Computed values

CoCu [R-3m], (11-20) surface, 3.7 Å film by PBEsol => net magnetic moment μ 0.91 μB per atom
ZnAgPd2 [No. 123], point defect Ga_Zn, dopant: Ga, 25% by r2SCAN+SOC => N(E) within ~0.4 eV of EF 0.251 states/eV per atom
AgAu2Nb, (110) slab, thickness ≈ 8 Å by WC => theoretical bandgap 0.00 eV
SnPd14Sb [No. 123], neutral point defect Sn_Pd (site 4 of 5), pure-element reservoirs, 32-atom supercell by LDA (remark: doubtful: it includes the strain energy of another functional's geometry) => ΔEf -2.49 eV